cubic Ca3CdS4 (Pm-3m, #221), (2 1 0) face by r2SCAN+rVV10 -> specific surface energy 0.84 J/m²
cubic MgZrRu2 (Fm-3m, #225), (1 1 1) face by r2SCAN meta-GGA -> specific surface energy 2.15 J/m²
Cu2SiSe3 (Cc), (11-1) surface by r2SCAN meta-GGA -> specific surface energy 0.34 J/m²
tetragonal AgInGeS4 (I-4, #82), (1 0 5) face by r2SCAN meta-GGA -> specific surface energy 0.42 J/m²